harmonic transition-state theory on r2SCAN+rVV10//rev-vdW-DF2 predicts that the surface reaction SiCl₃OH(a) → SiCl₂OH(a) + Cl(a) on the Si termination of hexagonal MoSi₂(10-11) (remark: the same calculation in rev-vdW-DF2 missed its lab check on barriers) has a log10 kf(200 °C) in s⁻¹ of 1.1, a log10 kf(300 °C) in s⁻¹ of 3.0, a log10 kf(400 °C) in s⁻¹ of 4.3, a log10 of the backward rate constant in site⁻¹ s⁻¹ at 300 °C and unit coverages of -6.4 and a log10 of the reactive sticking coefficient at 300 °C of -9.1. harmonic transition-state theory on r2SCAN+rVV10//rev-vdW-DF2 gives C–H bond scission in adsorbed ethylcyclopentadienyl to give cyclo[C(CHCH₃)CHCHCHCH]* + H* on Ir(111) (remark: the same calculation in rev-vdW-DF2 missed its lab check on barriers) a log10 kf(200 °C) in s⁻¹ of 10.4, a log10 kf(300 °C) in s⁻¹ of 10.9, a log10 kf(400 °C) in s⁻¹ of 11.3 and a log10 of the backward rate constant in site⁻¹ s⁻¹ at 300 °C and unit coverages of 4.2.